{"compound": "TlGaPAs", "space_group": "R3m, No. 160", "method": "PET-OMAD-S (machine-learned potential)", "elastic stiffness coefficient c44 [GPa]": 25.07, "Poisson's ratio νH in the Hill approximation": 0.281, "aggregate compressional wave velocity VP [km s⁻¹]": 3.934, "transverse sound velocity vt of the polycrystalline aggregate [km s⁻¹]": 2.171, "Debye characteristic temperature from elastic data [K]": 246.7}
{"compound": "RuCuAl₄ intermetallic", "space_group": "I422, No. 97", "method": "PET-OMAD-S (machine-learned potential)", "remark": "doubtful: the cell is unstable against strain in DFT", "elastic stiffness coefficient c44 [GPa]": 41.79, "Poisson's ratio νH in the Hill approximation": 0.366}